Calculated properties

| formula | symmetry | functional | K0 [GPa] |
|---|---|---|---|
| tetragonal Fe2Pd3Cu | P4/mmm | PBEsol | 190 |